DFT results

Hf_Al–Ga_Al in AlN (aluminum nitride) (charge 0, spin 1/2, about C1 symmetry, nucleus: Al with 4 N at 1.87 to 1.90 Å, 5.34 Å from the atom with the most spin) was studied in PBEsol on HSE06 geometries, where its ²⁷Al C_Q equals 2.15 MHz and its site spin magnetisation (Voronoi-cell integration) equals 0.009 electrons.